First-principles data

reaction Ir(CH2CHCHCH2)(Cp)* → Ir(Cp)* + CH2CHCHCH2* on Ir(111) precovered with 5.6 NH per nm², 1.61 nm² cell | r²SCAN+rVV10//rev-vdW-DF2 (remark: the same calculation in rev-vdW-DF2 missed its lab check on clean surfaces' barriers; the layer rearranges into a lower form than its reference; the layer has a lower arrangement that the search missed; counts from the reactant's rearranged layer; the top may be too high, as its layer is in a higher form than the reactant's; the search may have missed a lower arrangement of the layer; DFT didn't follow the whole path) | activation energy from the adsorbed reactant 2.35 eV
the reaction CH3CH2OH* → CH3CH2O* + H* on Mo(110) precovered with 2.7 CH2CHCH2 per nm², 1.12 nm² cell | optB88-vdW//rev-vdW-DF2 (remark: the same calculation in rev-vdW-DF2 missed its lab check on clean surfaces' barriers) | activation energy from the adsorbed reactant 0.25 eV | reverse Ea relative to isolated adsorbed products 1.85 eV | transition-state destabilisation relative to the clean surface, both energies referenced to the gas (positive = less stable) 0.19 eV